First-principles data

Q: What does HSE06 hybrid DFT give for H interstitial defect in the vicinity of the nitrided SiO2/4H-SiC{0001} polar-face interface (in a-SiO2 at a distance of 1.9 Å from interface 1, where the 4H-SiC (0001) Si face meets nitrided SiO2, attached to 1 N when q = +1 and 1 Si when q = -1) (remark: one site in one model; this method missed its lab check)?
A: The E(+1/-1) − E_V in terms of the 4H-SiC valence band edge is 2.30 eV, the +1/-1 charge-transition level with respect to the 4H-SiC CBM, positive below it is 0.84 eV, the E(+1/-1) − E_V, with E_V of amorphous SiO2 is 4.84 eV and the E_c − E(+1/-1), amorphous SiO2 is 2.63 eV.